lithium aluminum disulfide (I-42d) / HSE06 / calculated band gap: 4.60 eV
Ti3Ru (Cmcm) / HSE06 / calculated band gap: 0.00 eV
HfTa2C2 (Immm), (010) face, 6.5 Å film / HSE06 / calculated band gap: 0.00 eV
BiInO3 (Pna21), (010) surface, 5.6 Å film / PBEsol / calculated band gap: 2.56 eV
La2Pd2Ge, (100)-oriented film, about 11 Å thick (on the ordered crystal's own axes), with Y for the outermost La / HSE06 / calculated band gap: 0.00 eV
BaGa2Al4 (Cmmm), (110) face, 8.6 Å film / HSE06 / calculated band gap: 0.00 eV
SrCa2Al (P4mm) / HSE06 / calculated band gap: 0.00 eV
Cu2HgGeS2Se2 (Fmm2), (110) face, 11.2 Å film / HSE06 / calculated band gap: 0.15 eV
Ta2NbW3Mo6 (Immm) / PBEsol / calculated band gap: 0.00 eV
VMoSi (P-62m) / HSE06 / calculated band gap: 0.00 eV
BaCuSi (P-6m2), (11-20) surface, 10.3 Å film / r2SCAN / calculated band gap: 0.00 eV
MgCdSSe (Pmc21) / HSE06 / calculated band gap: 2.87 eV